Calculated properties

r2SCAN+rVV10 predicts that SrLu2HfS6 (C2/m) has a shear modulus of 24 GPa and a Young's modulus of 60 GPa.